Computed values

Calculations on SrTeV2O8 [C2/m] with DFT-HSE06 yield a lowest photon energy hν with α ≥ 10 μm⁻¹ of 2.951 eV, a reflectance at 589 nm of 16.29 %, a n at 589 nm of 2.353, an extinction coefficient κ (λ = 589 nm) of 0.000, a n at 193 nm of 2.334 and an extinction coefficient κ (λ = 193 nm) of 0.882. With DFT-r2SCAN, we obtain for Cu2Ag2TiTe4 [C2] a lowest photon energy hν with α ≥ 10 μm⁻¹ of 1.538 eV, a reflectance at 589 nm of 43.59 %, a n at 589 nm of 3.601, an extinction coefficient κ (λ = 589 nm) of 2.090, a n at 193 nm of 1.900 and an extinction coefficient κ (λ = 193 nm) of 1.891. Experiment gives Cu2ZnGeS4 (phase not stated) a refractive index of 2.65 (at 886 nm, at photon energy 1.4 eV). With M05-2X, we obtain for wurtzite-stannite CZGS [Pmn21] a lowest photon energy hν with α ≥ 10 μm⁻¹ of 5.153 eV, a reflectance at 589 nm of 15.13 %, a n at 589 nm of 2.273, an extinction coefficient κ (λ = 589 nm) of 0.000, a n at 193 nm of 2.867 and an extinction coefficient κ (λ = 193 nm) of 0.681. Calculations on CdAl4SbAs3Se [Pm] with DFT-PBEsol yield a lowest photon energy hν with α ≥ 10 μm⁻¹ of 2.352 eV, a reflectance at 589 nm of 34.68 %, a n at 589 nm of 3.847, an extinction coefficient κ (λ = 589 nm) of 0.258, a n at 193 nm of 1.147 and an extinction coefficient κ (λ = 193 nm) of 2.365. With DFT-HSE06, we obtain for Ca2CdPSb [Cmc21] a lowest photon energy hν with α ≥ 10 μm⁻¹ of 2.223 eV, a reflectance at 589 nm of 33.65 %, a n at 589 nm of 3.719, an extinction coefficient κ (λ = 589 nm) of 0.387, a n at 193 nm of 1.192 and an extinction coefficient κ (λ = 193 nm) of 1.889. With DFT-HSE06, we obtain for BaYAgTe3 [Cmcm] a lowest photon energy hν with α ≥ 10 μm⁻¹ of 2.890 eV, a reflectance at 589 nm of 26.61 %, a n at 589 nm of 3.128, an extinction coefficient κ (λ = 589 nm) of 0.087, a n at 193 nm of 1.699 and an extinction coefficient κ (λ = 193 nm) of 1.952. With DFT-PBEsol, we obtain for HfZr3O8 [Pm] a lowest photon energy hν with α ≥ 10 μm⁻¹ of 4.670 eV, a reflectance at 589 nm of 19.54 %, a n at 589 nm of 2.584, an extinction coefficient κ (λ = 589 nm) of 0.000, a n at 193 nm of 3.333 and an extinction coefficient κ (λ = 193 nm) of 1.364. With rev-vdW-DF2, we obtain for SnGe3O6 [R3] a lowest photon energy hν with α ≥ 10 μm⁻¹ of 3.256 eV, a reflectance at 589 nm of 15.88 %, a n at 589 nm of 2.325, an extinction coefficient κ (λ = 589 nm) of 0.000, a n at 193 nm of 1.996 and an extinction coefficient κ (λ = 193 nm) of 0.803. Measurements on MgSe (Fm-3m) find a refractive index of 2.48 (halite type, at 589 nm). Calculations on NaCl-type magnesium selenide with DFT-r2SCAN yield a lowest photon energy hν with α ≥ 10 μm⁻¹ of 4.267 eV, a reflectance at 589 nm of 19.30 %, a n at 589 nm of 2.567, an extinction coefficient κ (λ = 589 nm) of 0.000, a n at 193 nm of 2.133 and an extinction coefficient κ (λ = 193 nm) of 2.381. With DFT-PBEsol, we obtain for Sn2SeS [Pm] a lowest photon energy hν with α ≥ 10 μm⁻¹ of 1.146 eV, a reflectance at 589 nm of 55.17 %, a n at 589 nm of 4.364, an extinction coefficient κ (λ = 589 nm) of 3.188, a n at 193 nm of 1.063 and an extinction coefficient κ (λ = 193 nm) of 1.937. With DFT-r2SCAN, we obtain for ZrCuIn [F-43m] a lowest photon energy hν with α ≥ 10 μm⁻¹ of 0.371 eV, a reflectance at 589 nm of 48.27 %, a n at 589 nm of 4.088 and an extinction coefficient κ (λ = 589 nm) of 2.391. With DFT-r2SCAN, we obtain for cadmium metastannate [R-3c] a lowest photon energy hν with α ≥ 10 μm⁻¹ of 3.343 eV, a reflectance at 589 nm of 15.01 %, a n at 589 nm of 2.264, an extinction coefficient κ (λ = 589 nm) of 0.049, a n at 193 nm of 2.311 and an extinction coefficient κ (λ = 193 nm) of 0.745.